Calculated properties

compound & case & method & remark & result \\
\hline
clean W(110) surface & W atom (in Cl3W; bonded to 3 Cl, and to 3 W of the surface) of reacted WCl5 (split into Cl3W (on W) and 2 × Cl (on W)), θ = 0.88 nm⁻² & r2SCAN+rVV10 & other products may be lower & distance from W to its nearest bonded Cl neighbour 2.32 angstrom; largest bond length d(W–Cl) 2.55 angstrom; shortest bond length W-W (to the surface) 2.52 Å; longest bond length W-W (to the surface) 2.81 Å; perpendicular height above the outermost heavy atom of the adsorbate-free substrate 2.1 angstrom \\
bare NiAl(110) & W atom (in Cl4W; bonded to 4 Cl, and to Ni and Al of the surface) of reacted WCl6 (split into Cl4W (on Al and Ni) and 2 × Cl (on Al and Ni)), coverage 1.08 per nm² & r2SCAN+rVV10 & other products may be lower & distance from W to its nearest bonded Cl neighbour 2.36 angstrom; largest bond length d(W–Cl) 2.39 angstrom; W–Ni bond length to the surface 2.23 angstrom; W–Al bond length to the surface 3.14 angstrom; perpendicular height above the outermost heavy atom of the adsorbate-free substrate 2.0 angstrom \\